Calculated properties

We ran ωB97X-D3(BJ) on the reactant complex of the gas-phase protolysis Cu(iPr-amd) + H2O2 → Cu(OOH) + HiPr-amd (singlet; HiPr-amd: N,N'-diisopropylacetamidine, iPr-amd: N,N'-diisopropylacetamidinate) and found that its interatomic distance R(Cu-N) for the bond cleaved during the reaction is 1.87 Å, its Mayer bond order of the Cu–N bond broken in the reaction is 0.73, its interatomic distance R(H-O) for the bond cleaved during the reaction is 1.06 Å, its Mayer bond order of the H–O bond broken in the reaction is 0.81, its d(Cu–O) for the bond formed by the reaction is 1.96 Å and its copper-oxygen bond order from Mayer analysis for the bond that the reaction forms is 0.46. We ran r2SCAN on HSE06 geometries on vanadium (V, which isn't a vacancy) on Ga's site in zinc-blende GaAs (space group F-43m) (charge 0, spin 1, about Td symmetry, nucleus: As with 3 Ga at 2.45 to 2.46 Å and 1 V at 2.47 Å, 2.47 Å from the atom with the most spin, mean of 4 alike) (remark: the isotropic part lacks core polarization; in a test radical the isotropic part was over 25% off the all-electron value) and found that its A_iso(⁷⁵As) is -47.0 MHz and its axial hyperfine interaction parameter b for ⁷⁵As (where A∥ = a + 2b) is -8.15 MHz.